Calculated properties

[GGA-PBEsol] MgHgZnS3 [#44] (remark: doubtful): low-frequency dielectric constant = 11.5
[GGA-PBEsol] PbSi3C3Sn [Pm], +2% biaxial strain in the (001) plane (remark: without LO-TO splitting): top zone-centre optical mode = 817 cm^-1